DFT results

Mg2Ge3O8 in C2/m by DFT (r2SCAN) → V/N 10.2 Å3/atom
SnPd2Se3 in P-3m1, (01-12) slab by DFT (r2SCAN) → electron work function 5.12 eV
MgHg2Se3 in Imm2 by r2SCANh → computed E_g (direct) 0.98 eV, bandgap calculated with spin–orbit coupling (SOC) 0.89 eV, volumetric mass density 6.51 g cm⁻³, energy above the convex hull of competing phases 11 meV/atom
Hg4MgS5 in I-4m2 by hybrid DFT (HSE06) → computed band gap 0.96 eV
GaMg2PN4 in Pmn2_1, temperature: 300 by Boltzmann equation in the hybrid HSE06 → average lattice thermal conductivity at 300 K from the Boltzmann transport equation (HSE06) 44.58 W/(m K), lattice thermal conductivity along the least conductive direction at 300 K (BTE, HSE06) 33.76 W/(m K), κ_L anisotropy (max/min) at 300 K from the HSE06 phonon BTE 1.53, HSE06 mean relative line width of the phonon modes at 300 K from the Peierls-Boltzmann equation 0.56 %, relative coherence contribution to the lattice thermal conductivity at 300 K (BTE, HSE06) 0.48 %
Ga2FeMn in I4/mmm by r2SCAN+rVV10 → largest site-resolved magnetic moment 3.40 Bohr magnetons, J_s 0.00 T, magnitude of the spin polarisation of the Fermi-level density of states 0.00 %, magnetic energy difference ΔE = E_other − E_FM (lowest-energy other order) -39 meV per magnetic atom
VMn5O8 in P-1 by Boltzmann equation in r2SCAN+U → proportion of κ_lat due to intermode phonon tunnelling at 300 K (Boltzmann transport, r²SCAN+U) 17.72 %, mean relative phonon linewidth at 300 K (BTE, r2SCAN+U) 3.22 %
AgCoF6 in P-1 by Boltzmann equation in r2SCAN (remark: without scattering by spins) → κ_ph anisotropy (most conductive over least conductive direction) at T = 300 K in r2SCAN 3.74, κ_lat along the lowest-conductivity axis (T = 300 K, r²SCAN) 1.52 W/(m K), average κ_L at 300 K (BTE, r2SCAN) 3.73 W/(m K)
Hf2TaSi2 in P4/mbm by DFT (r2SCAN) → K_0 175 GPa
WSrN3 in P2_1/c, (010) slab by r2SCAN+rVV10 (remark: may be polar) → surface energy per unit area 0.90 J/m^2
SnCdCu2SeS3 in Cm by HSEsol → V/N 21.5 Å3/atom
D019 InNi3, (0001) slab by DFT (r2SCAN) → electron work function 4.71 eV
La3NTe3 in Pnma, (102) slab by DFT (r2SCAN) → surface energy per unit area 0.36 J/m^2
Pt2Y5O12 in C2/m by DFT (r2SCAN) (remark: the magnetic order is undecided) → magnetic moment per atom 0.05 μB/atom
Zn3HgTe4 in Pmn2_1 by r2SCAN+rVV10 → K_0 50 GPa
Zr6CoGa2 in P-62m by DFT (r2SCAN) → computed band gap 0.00 eV